First-principles data

- amorphous phase of In-Ga-Zn-O with 1:1:2 cation stoichiometry, In atom (bonded to 4 O; to 5 O without the defect; 2.91 Å from the defect) at an O vacancy (charge 0; the missing O was bonded to 3 In and 1 Zn; nearest metals In at 1.8 Å, Zn at 1.8 Å, In at 2.2 Å, In at 2.9 Å and Zn at 3.7 Å): HSE06 on r2SCAN geometries (remark: such values missed their lab check, which had only other elements; a learned potential made the glass) QCC C_Q for In-115 -420 MHz
- single Ag adatom on clean α-Al2O3(0001), unreacted with the surface: GGA-PBEsol (remark: the same calculation in r2SCAN+rVV10 missed its lab check) −E_ads, relative to the free atom (positive for stable adsorption) 0.67 eV
- H-covered Si(111), reaction PH3(g) + H* → PH2* + H2(g) (exchange with a surface group; the two bonds swap partners) at a surface Si atom, 1.15 nm² cell: r2SCAN+rVV10 (remark: not checked against measurements) precursor-state adsorption energy before reaction (negative = bound) -0.11 eV, reaction energy from separated reactants to separated products -0.30 eV, ΔE_rxn from the separated reactants to the adsorbed products, prior to desorption -0.33 eV, desorption energy of the gaseous product 0.02 eV
- gas-phase reaction LaCp2(NiPr2) → LaCp2 + NiPr2: ωB97M(2)//PBE0-D3(BJ) (remark: not checked against measurements) bond dissociation enthalpy (BDE) at 298 K 354.0 kJ/mol